DFT results

We ran DFT-PBE on a neutral H interstitial in TaW3Si8 (C2/m) (36-atom cell, from the pure elements) and found that its E_form is 0.9 eV.
When a neutral titanium-on-zirconium antisite in ZrTiGe2O8 (Immm) (48-atom cell, from the pure elements) is calculated with DFT (LDA) (remark: doubtful: it includes the strain energy of another functional's geometry), the E_form is 0.9 eV.
When a neutral selenium-on-molybdenum antisite in ordered W0.5Mo0.5Se2 (P-6m2) (24-atom cell, from the pure elements) is calculated with PBE+D3(BJ), the E_form is 5.1 eV.
When a neutral Cr-on-Mo antisite in CrMoN2 (Pmm2) (32-atom cell, from the pure elements) is calculated with DFT-PBEsol, the E_form is -0.4 eV.
We ran DFT-PBE on a neutral vacant gallium site (site 2 of 2) in ordered Ga0.5Al0.5As (P1) (36-atom cell, from the pure elements) (remark: doubtful) and found that its E_form is 3.5 eV.
We ran MACE-MPA-0 (machine-learned potential) on a neutral vacant oxygen site (site 1 of 6) in In2GaAlO6 (Cm) (30-atom cell, from the pure elements) and found that its E_form is 4.7 eV.
We ran PBE+D3 on a neutral vacant selenium site (site 4 of 6) in BiSbSe2 (P3m1) (36-atom cell, from the pure elements) (remark: doubtful: it includes the strain energy of another functional's geometry) and found that its E_form is 1.7 eV.
We ran DFT-PBEsol on a neutral As vacancy (site 2 of 5) in In3Ga3As5Sb (P3m1) (48-atom cell, from the pure elements) and found that its E_form is 2.5 eV.
We ran DFT (LDA) on a neutral selenium interstitial in WMoS2Se2 (P3m1) (24-atom cell, from the pure elements) (remark: doubtful: it includes the strain energy of another functional's geometry) and found that its E_form is 2.5 eV.
When a neutral vacant tantalum site in TaWC2 (Pmm2) (32-atom cell, from the pure elements) is calculated with DFT-r2SCAN, the E_form is 5.0 eV.
We ran r2SCAN+D4 on a neutral vacant indium site in ordered In0.5Ga0.5S (P6_3mc) (under +1.5% of biaxial strain in the (0001) plane, 32-atom cell, from the pure elements) (remark: doubtful: it includes the strain energy of another functional's geometry) and found that its E_form is 3.7 eV.
We ran DFT-r2SCAN on a neutral vacant zirconium site in Zr2TaC (P6_3/mmc) (32-atom cell, from the pure elements) and found that its E_form is 4.6 eV.